We ran HSE06 ΔSCF on r2SCAN+rVV10 geometries on an I atom (bonded to Hf) of intact adsorbed HfI4 on bare monoclinic HfO2(-111) (coverage 0.76 per nm²) (remark: not checked against measurements) and found that its I 3d5/2 BE shift (reference: I attached to Hf in HfI4 vapor) is -2.21 eV.

We ran RPBE ΔSCF on r2SCAN+rVV10 geometries on an I atom (in I3Si; bonded to Si, and to Ti of the surface; one of 2 alike) of reacted SiI4 (split into I3Si (on Ti) and I (on Ti)) on bare TiN(100) (coverage 0.86 per nm²) (remark: not checked against measurements; other products may be lower) and found that its I 3d5/2 binding energy shift relative to I bonded to Si in gas-phase SiI4 (work function of the adsorbate-free surface added) is -3.58 eV.

When an I atom (bonded to 3 Rh of the surface) of reacted HI (split into I (on Rh) and H (on Rh)) on bare Rh(111) (coverage 1.01 per nm²) is calculated with r2SCAN ΔSCF on r2SCAN+rVV10 geometries (remark: not checked against measurements; other products may be lower), the I 3d5/2 binding energy shift relative to I bonded to H in gas-phase HI (work function of the adsorbate-free surface added) is -2.71 eV, the I 3d5/2 BE shift, initial-state part (adsorbate-free surface WF added, reference: I bonded to H in gas-phase HI) is 1.34 eV and the electronic relaxation part of the work-function-corrected iodine 3d5/2 XPS shift vs. I attached to H in HI vapour (Φ of the adsorbate-free surface added) is -4.05 eV.